amorphous SiO2 with a surface F coverage of 4.1 nm⁻², etch step (*O)SiF3 + HF(g) + H2O(g) → *OH + H2O(g) + SiF4(g) (HF breaking the last Si-O back bond, with H2O as the proton's relay; once the site has reacted with 1 HF), at the Si that starts bonded to F at 1.56, F at 1.57, F at 1.57 and O at 1.61 Å, whose 1.61 Å bond breaks, 1.45 nm² cell
functional: HSE06-D3(BJ)//r²SCAN+rVV10 with a CCSD(T) cluster correction
remark: r2SCAN+rVV10 missed its lab check on barriers; one patch of a glass that a learned potential made; one site of one small amorphous model; the saddle may be that of another motion; the surface is metastable, as it has a lower form
activation barrier (from the adsorbed state): 0.61 eV
transition-state energy (relative to the separated reactants): -0.18 eV
reverse barrier (from the adsorbed products): 0.91 eV
overall barrier (largest rise from any state to a later one, desorption included): 0.91 eV

Pd substituting for one Ru atom 2.3 Å beneath the stepped Ru(10-15) surface
functional: rev-vdW-DF2
height of Pd above the clean surface's top atoms: -2.33 Å
displacement of Pd from the lattice site: 0.05 Å
distance from Pd to the nearest Ru: 2.62 Å
Bader charge of Pd: -0.22 e
largest displacement of a host atom: 0.06 Å

amorphous Ga-Zn oxide (Ga:Zn = 5:1), Ga atom (bonded to 4 O at 1.81 to 1.86 Å) (the 2nd highest in coupling of 3 such), defect-free, quenched sample 8
functional: r2SCAN
remark: such values missed their lab check; a learned potential made the glass
quadrupole coupling C_Q of ⁷¹Ga: 10.0 MHz
field-gradient asymmetry η: 0.40

a-In–Ga–Zn–O with cation ratio In:Ga:Zn = 1:2:1, O atom (neighbours Ga at 1.87 Å (which has 4 O), Zn at 2.08 Å (4 O), In at 2.18 Å (6 O), In at 2.40 Å (6 O); 2.6 Å from the defect) at an O vacancy (charge +2; the missing O was bonded to 1 In and 2 Ga; nearest metals In at 2.4 Å, Ga at 2.4 Å, Zn at 2.7 Å, Zn at 2.8 Å and Zn at 3.0 Å)
functional: LAK on r²SCAN geometries
remark: such values missed their lab check; a learned potential made the glass
quadrupole coupling C_Q of ¹⁷O: -3.13 MHz
field-gradient asymmetry η: 0.78

gaseous AlH(NMe2), name: (dimethylamido)hydridoaluminium
functional: G0W0@ωB97X-D3(BJ)//ωB97X-D3(BJ)
remark: not checked against measurements
binding energy of occupied level 7 (counted from the highest, with levels of like energy grouped): 13.4 eV
binding energy of occupied level 8 (counted from the highest, with levels of like energy grouped): 13.9 eV
binding energy of occupied level 9 (counted from the highest, with levels of like energy grouped): 15.2 eV
binding energy of occupied level 10 (counted from the highest, with levels of like energy grouped): 15.6 eV
binding energy of occupied level 11 (counted from the highest, with levels of like energy grouped): 16.3 eV
binding energy of occupied level 12 (counted from the highest, with levels of like energy grouped): 20.3 eV

clean Si-Co-Si trilayer-terminated CoSi2(111), Cl atom (bonded to W, and to Si of the surface; one of 2 alike) of intact adsorbed WOCl4, coverage 0.91 per nm²
functional: PBEsol ΔSCF on r²SCAN+rVV10 geometries
remark: its lab check passed, but had no case like this; partly dissociated, with a bond stretched by over 18%; at best metastable, as a reacted form is lower
core-level Cl 2p3/2 binding energy (from the Fermi level, calibrated to one measured line): 198.78 eV

Ge–Sn bond cleavage in GeH2(OH)-SnH3 (a cluster model of GeSn) by F⁻ in aqueous solution, 3 further explicit waters, etchant at 1 mol/L, direct path with no adduct
functional: LC-ωPBE-D3(BJ)/SMD//B3LYP-D4
remark: this method missed its lab check; the change with temperature is unreliable
log10 of the Eyring rate per bond in s⁻¹ (80 °C, 1 mol/L of etchant): -8.7

diffusion of Si along the fcc Al Σ5 (210)[001] symmetric tilt GB
functional: RPBE
remark: the same calculation in r2SCAN missed its lab check
energy of the substitutional Si above the most stable state of Si there: 0.02 eV
energy of the pair of substitutional Si and a vacancy on Al sites above the most stable state of Si there: 0.40 eV
energy of the Si interstitial or interstitialcy above the most stable state of Si there: 0.00 eV

chlorinated monoclinic HfO2(-111), with 9.2 Cl per nm², ligand transfer Cl* + HI → I* + HCl, which hands I to a top Hf atom (originally bonded to 4 O and 3 Cl), 1.31 nm² cell
functional: RPBE//r²SCAN+rVV10
remark: not checked against measurements; includes the strain of a crowded layer
adsorption energy before reaction (negative if bound): 0.08 eV
reaction energy (from the separated reactants to the separated products, in the surface's lowest form found): 0.37 eV

dissociation of adsorbed CHCCHCC into adsorbed CCCHCC and H on Al/Co-terminated CoAl(110) with 3.3 preadsorbed I atoms per nm², 0.91 nm² cell
functional: RPBE//rev-vdW-DF2
remark: the barrier may be too high, as the path starts above the reactants' lowest state
activation barrier from the adsorbed reactant: 1.25 eV
reverse activation barrier from the separately adsorbed products: 1.01 eV
energy of the transition state less that on the clean surface, both relative to the gas: 1.18 eV

potassium- and Ta-codoped perovskite CaTiO3 (1 K for Ca, 1 Ta for Ti, 8 f.u.), one quasi-random cell, stress-free, space group P1, pseudocubic axes a ≤ b ≤ c
functional: r²SCAN+rVV10
remark: not checked against measurements
lattice constant a: 3.830 Å
lattice constant b: 3.831 Å
lattice constant c: 3.843 Å
volume per formula unit: 56.40 Å³

freestanding (110)-oriented rutile TiO2 (P42/mnm) film 6 cation layers thick, 2×1 cell, bare, doped with 2 Gd for Ti and 1 O vacancy per 38 Å² cell, dopants in the middle layers
functional: r²SCAN+rVV10
remark: not checked against measurements
mean effective coordination number of Gd: 6.85
mean bond length of Gd: 2.330 Å
mean Bader charge of Gd: 2.12 e
shortest distance from Gd to Gd: 3.99 Å
shortest distance from Gd to O vacancy: 1.38 Å
mean change in the bond vectors far from the dopants: 0.02 Å